crystal & symmetry & method & remark & enthalpy of mixing ΔH_mix from the P4/mbm end members NaTaO3 and NaNbO3 [meV atom⁻¹] \\
\hline
Na2TaNbO6 & P4/m & MACE-MPA-0 (machine-learned potential) & doubtful: the cell and its end members may not have kept one structure & -1.342 \\